Calculated properties

Task: estimate the r²SCAN-D4/SMD//B3LYP-D4 result for H₃PO₄ + Cd(OH)(SeH)(H₂O)₂ → P(O)(OH)₂(OCd(OH)(H₂O)₂) + SeH₂ in water (undissociated molecules at 1 mol/L in pure water, no explicit solvent) (remark: checked against only a few measurements).
Answer: free-energy change ΔG from reactants to products at 25 °C 9.0 kJ/mol

Task: estimate the ωB97M-V/C-PCM//B3LYP-D4 result for the aq. reaction producing H₂SO₄ + GeH(GeH₃)₂(OGeH₃) from S(O)₂(OH)(OOH) + GeH(GeH₃)₃ (undissociated molecules at 1 mol/L in pure water, no explicit solvent) (remark: checked against only a few measurements).
Answer: free-energy change ΔG from reactants to products at 25 °C -349.6 kJ/mol

Task: estimate the r²SCAN-D4/SMD//B3LYP-D4 result for the aqueous reaction H3PO4 + Hf(OH)3(NHHf(OH)3) → P(O)(OH)2(OHf(OH)3) + Hf(OH)3(NH2) (undissociated molecules at 1 mol/L in pure water, no explicit solvent) (remark: checked against only a few measurements).
Answer: free-energy change ΔG from reactants to products at 25 °C -87.4 kJ/mol

Q: What does r²SCAN-D4/SMD//B3LYP-D4 give for the aq. reaction producing SiH₃(NH₂) + Si(OOH)(OSiH₃)₃ from H₂O₂ + Si(OSiH₃)₃(NHSiH₃) (undissociated molecules at 1 mol/L in pure water, no explicit solvent) (remark: checked against only a few measurements)?
A: The free-energy change ΔG from reactants to products at 25 °C is -13.9 kJ/mol.

Task: estimate the DLPNO-CCSD(T)/CBS//B3LYP-D4 plus ωB97M-V/SMD solvation result for the aq. reaction producing HCl + SiH₂(OH)(OGeH₃) from HOCl + SiH₂(OH)(GeH₃) (undissociated molecules at 1 mol/L in pure water, no explicit solvent) (remark: checked against only a few measurements).
Answer: free-energy change ΔG from reactants to products at 25 °C -377.7 kJ/mol

Q: What does PBE0-D3(BJ)/SMD//B3LYP-D4 give for the aq. reaction producing HCl + Si(OH)(SiH₃)₂(OSiH₃) from HOCl + SiH(SiH₃)₂(OSiH₃) (undissociated molecules at 1 mol/L in pure water, no explicit solvent) (remark: checked against only a few measurements)?
A: The free-energy change ΔG from reactants to products at 25 °C is -339.9 kJ/mol.

Task: estimate the ωB97M-V/SMD//B3LYP-D4 result for the reaction between H₂O and Al(OH)₂(NHAlF₂(H₂O))(H₂O) in water yielding Al(OH)₂(NH₂)(H₂O) and AlF₂(OH)(H₂O) (undissociated molecules at 1 mol/L in pure water, no explicit solvent) (remark: checked against only a few measurements).
Answer: free-energy change ΔG from reactants to products at 25 °C -31.4 kJ/mol and electronic energy of reaction -9.1 kJ/mol